First-principles data

ZrPbTl2Se4 (space group No. 15), (100) slab by r2SCAN+rVV10 => γ_surf 0.3 J/m^2
TaInCa2O6 (space group No. 14), (001) slab by r2SCAN meta-GGA => γ_surf 1.3 J/m^2
AlZr2N MAX phase, (21-30) slab by DFT (PBEsol) => γ_surf 2.0 J/m^2
Bi2OsSc6 (space group No. 189), (21-30) slab by r2SCAN meta-GGA => γ_surf 1.0 J/m^2
Cu3Au-type InZr3, (111) slab by r2SCAN+rVV10 => γ_surf 1.9 J/m^2
SnMnTl2Te4 (space group No. 121), (110) slab by r2SCAN meta-GGA => γ_surf 0.1 J/m^2
MgBeSe2 (space group I-42d), (102) surface by r2SCAN meta-GGA => γ_surf 0.5 J/m^2
Ba2MgO3 (space group C2/c), (10-1) surface by r2SCAN meta-GGA => γ_surf 0.7 J/m^2
MgCu2GeTeSe3 (space group No. 8), (001) slab by r2SCAN meta-GGA (remark: may be polar) => γ_surf 0.8 J/m^2
γ-nitrogen, (102) slab by r2SCAN+rVV10 => γ_surf 0.0 J/m^2
ZnNi3Sc3 (space group No. 63), (011) slab, no spin by r2SCAN meta-GGA => γ_surf 1.6 J/m^2
CdMg2Se3 (space group No. 9), (33-1) slab by r2SCAN+rVV10 => γ_surf 0.6 J/m^2